First-principles data

At the G0W0@ωB97X-D3(BJ)//ωB97X-D3(BJ) level, gaseous AlMe2(OH2) (name: aquadimethylaluminium) (remark: not checked against measurements) shows an EB of occupied level 7 (numbered from the HOMO, degenerate levels grouped) of 13.5 eV, an EB of occupied level 8 (numbered from the HOMO, degenerate levels grouped) of 15.1 eV, an EB of occupied level 9 (numbered from the HOMO, degenerate levels grouped) of 17.5 eV, an EB of occupied level 10 (numbered from the HOMO, degenerate levels grouped) of 20.9 eV, an EB of occupied level 11 (numbered from the HOMO, degenerate levels grouped) of 21.4 eV and an EB of occupied level 12 (numbered from the HOMO, degenerate levels grouped) of 34.5 eV.